We ran DFT (PBEsol) on AlBP2 in No. 31 (+1.6% uniaxial strain parallel to [001]) and found that its computed E_g (direct) is 0.569 eV. We ran OFR2 on Sr2Cu2CdO2S2 in I4/mmm (on the lattice of Sr2Cu2ZnO2S2) and found that its average DOS within approximately ±0.2 eV of the Fermi level is 0.045 states/eV per atom. When Be2HgZn3Te6 (beryllium mercury zinc telluride) in No. 156 is calculated with hybrid DFT (HSE06), the heat of formation is -0.47 eV atom⁻¹. We ran rSCAN on Ga3AlAsSb2P in Pm (remark: doubtful: it includes the strain energy of another functional's geometry) and found that its heat of formation is -0.37 eV atom⁻¹.